Simulation summary

With r2SCAN-D4/SMD//B3LYP-D4 with no outer waters, we obtain for the aqueous conversion of [Mn(OH)(H2O)5]⁺ (octahedral, sextet) to [Mn(OH)(H2O)4]⁺ (trigonal bipyramidal, sextet) (liquid water as the balancing species) (remark: not checked against measurements) a standard-state Gibbs free energy change (25 °C) of 6.9 kJ mol⁻¹.
Calculations on an adsorbed layer of atomic hydrogen on TiSi₂(131) (C54 phase, Si/Ti-terminated, cell axes a < b < c) (1.11 nm² of surface per periodic cell) with rev-vdW-DF2 (remark: not checked against measurements; the surface itself rearranges) yield an integral formation energy per adsorbate at 21.7 nm⁻², referred to gaseous H₂ of -0.10 eV and an integral formation energy per adsorbate at 23.5 nm⁻², referred to gaseous H₂ of -0.06 eV.
With ωB97M-V//ωB97X-D3(BJ), we obtain for gaseous AsH2(iPr) (name: isopropylarsine) a cation relaxation energy (E_relaxed − E_neutral geometry) of -0.56 eV.
Calculations on an O vacancy in a stack of amorphous HfO2 and amorphous SiO2 between TiN(001) electrodes with 1.7 more O per nm² (9.1 Å from the electrode's outer plane at interface 1 (with the amorphous HfO2) and 3.2 Å from the boundary between the oxides, in the amorphous HfO2, at a site bonded to 4 Hf, 8.6×10¹³ per cm²) with HSE06 (remark: one site in one model; includes a wider rearrangement of the stack; not checked against measurements) yield an E_f at the electrode's EF (O₂ molecule reference) of 5.13 eV, a reaction energy for O scavenging from this site by the electrode, interstitial incorporation in its interior (negative = exothermic) of 6.77 eV, an O scavenging energy with this site's O substituting at an already empty N site in the electrode (negative = energy gain) of 1.15 eV and an energy to move O from this site to the nearer interface (negative if favorable) of 0.62 eV.
Calculations on the initial uptake of MoCl5 after the inhibitor pentanenitrile (100 Pa; a full layer wherever it stays) on clean tungsten (110) versus OH-terminated amorphous SiO₂ (4.1 OH/nm²) (p_precursor = 10 Pa) with transition-state theory on r2SCAN+rVV10 (no better than guessing on published processes) (remark: this method missed its lab check on sticking probabilities; first steps on ideal surfaces, not a film's selectivity; one patch of a glass that a learned potential made; the limits are for a further step that takes 1 s or no time; the slab has a lower form; this approach missed its lab check on selectivity; uptake on SiO2 may be too low; uptake on W(110) is rough) yield a lower bound on the orders of magnitude by which uptake is faster on W(110) than on SiO₂ at 400 °C of 0.2, a lower bound on the orders of magnitude by which uptake is faster on W(110) than on SiO₂ at 550 °C of -2.3, an upper estimate of log10 of the uptake rate on W(110) relative to SiO₂ at 400 °C of 1.8 and an upper estimate of log10 of the uptake rate on W(110) relative to SiO₂ at 550 °C of 2.2.
With r2SCAN, we obtain for interstitial H diffusion in NbAl₃ in I4/mmm, #139 (rate-limiting transition state for 3D diffusion, H adjacent to 2 Al) an energy ħω of the lower of the two H modes transverse to the diffusion path (frozen lattice) of 92 meV and an energy ħω of the higher of the two H modes transverse to the diffusion path (frozen lattice) of 244 meV.
With HSE06, we obtain for an N vacancy with added 2 F near the interface of Si3N4 on Si(001) (0.1 angstroms inside the silicon from interface 1) (remark: one site in one model; not checked against measurements) an energy of the passivation reaction with respect to free F₂ molecules, for a Fermi level at the center of the Si bandgap (negative values exothermic) of -9.35 eV and a passivation reaction energy (negative if exothermic) from 2 HF, releasing H2 (Fermi level at mid-gap of Si) of -3.54 eV.
Calculations on Zn migration by the vacancy mechanism in Cu in Fm-3m (path: the lowest for long-range travel, on Cu's site, paired with a vacancy of Cu) with PBEsol (remark: a rival form or path lies close; this method missed its lab check) yield a migration volume (positive if pressure raises the barrier) of 1.6 Å^3, a rate of change of the diffusion barrier with equibiaxial tensile strain in the (111) plane, lowest value over orientations of -24 meV/%, a dE_m/dε for in-plane biaxial strain, (111) plane (ε > 0 in tension, max. over orientations) of -18 meV/%, a minimum strain derivative of the migration barrier over orientations, uniaxial stress along [100] (tensile strain positive) of -62 meV/% and a maximum strain derivative of the migration barrier over orientations, uniaxial stress along [100] (tensile strain positive) of 29 meV/%.
Calculations on an Os monomer at an A step, the kind with square microfacets, on Os(0001) with RPBE (remark: the same calculation in r2SCAN+rVV10 missed its lab check on barriers) yield an Ea for hopping on the upper terrace of 0.867 eV, an activation energy for adatom hopping along the foot of the step of 1.666 eV, a push-out barrier for step descent, from the upper edge of 1.000 eV and an ESB for descent by exchange (descent transition state relative to terrace transition state) of -0.148 eV.
Calculations on Mg substituting for Al at the Σ5 (210)[001] symmetric tilt grain boundary in L12 Al₃Sc (number of solute atoms per unit GB area = 0.89 nm⁻²) with r2SCAN + Landauer transport (remark: this method missed its lab check on pure metals' clean boundaries; may not be converged) yield a solute-induced increase in specific grain boundary resistance of 0.1 fΩ m², a specific resistance (resistance × area) of 1.64 fΩ m², an average electron reflection coefficient of 48.6 % and a conductance per area from the Landauer formula of 0.2963 ×10¹⁵ S/m².
With r2SCAN+rVV10, we obtain for the 180° polarization domain wall on the (010) plane of orthorhombic Hf₀.₉₄₄Ce₀.₀₅₆O₂ (space group No. 29, Pca2_1) (tetragonal mode unchanged in sign across the wall, no offset between polar layers, one random occupation of a 216-site cell) a mean Hf bond length in the bulk-like region of a domain of 2.146 Å, a mean Ce bond length in the bulk-like region of a domain of 2.276 Å and an average bond length of Hf at the domain wall of 2.158 Å.
With rev-vdW-DF2, we obtain for inward hydrogen diffusion at WSi₂(112) (tetragonal phase, Si-terminated) (9.7 H/nm² (8/cell), weakest-bound adatom, surface → subsurface (≤ 2.15 Å deep), most stable site of each, rest on the surface) (remark: not checked against measurements) a zero-point-exclusive overall barrier height of 1.60 eV, a ΔE_ZPE (transition state minus initial state) of 0 eV and a kinetic prefactor (300 °C) of 6.9e+12 s⁻¹.
Calculations on a Ga atom (neighbours O at 1.82, 1.85, 1.86 and 1.91 Å; nearest metal Zn at 3.13 Å; 4.74 Å from the defect) at an O vacancy holding one H (charge 0; as H on metal; the missing O was bonded to 2 In and 1 Ga; nearest metals In at 1.7 Å, In at 2.0 Å, Ga at 2.2 Å, Zn at 3.4 Å and Zn at 3.5 Å) in a-InGaZnO (In:Ga:Zn = 1:3:2) with r2SCAN (remark: not checked against measurements; a learned potential made the glass; this method's Ga and In couplings were 30 to 70% too small in two measured radicals; the isotropic part lacks core polarization; this form is never the stable one in HSE06) yield a ⁶⁹Ga Fermi-contact hyperfine constant of 53.3 MHz, a smallest-magnitude principal value of the ⁶⁹Ga hyperfine tensor of 51.5 MHz, an intermediate-magnitude principal value of the ⁶⁹Ga hyperfine tensor of 51.7 MHz and a largest-magnitude ⁶⁹Ga A-tensor principal component of 56.6 MHz.
Calculations on the mean line of the regular N atoms inside the Al0.25Ga0.75N in a stack of Si₃N₄ on polar-face Al₀.₂₅Ga₀.₇₅N with r2SCAN ΔSCF on HSE06 geometries (remark: one small model of the interface) yield a N 1s line position on the binding-energy scale (Al₀.₂₅Ga₀.₇₅N VBM at zero, calibrated to one measured line) of 395.48 eV.
With ωB97M-V//PBE0-D3(BJ), we obtain for the gas-phase reaction ZrMeCl3 → ZrMeCl2 + Cl (remark: not checked against measurements) a bond dissociation energy at 298 K (as an enthalpy) of 496.8 kJ mol⁻¹, a reaction free energy at 298 K and 1 bar of 452 kJ mol⁻¹, a reaction free energy at 500 K and 1 bar of 422 kJ mol⁻¹ and a reaction free energy at 700 K and 1 bar of 392 kJ mol⁻¹.
With PBEsol, we obtain for interstitial N at the 1/2⟨111⟩ edge dislocation in W in Im3̄m, #229 (Burgers vector b = 1/2⟨111⟩, ξ = ⟨112⟩, glide on (110), linear defect density of 1 per 7.7 Å) (remark: the same calculation in r2SCAN missed its lab check) a defect–dislocation binding energy, positive for attraction of 2.15 eV.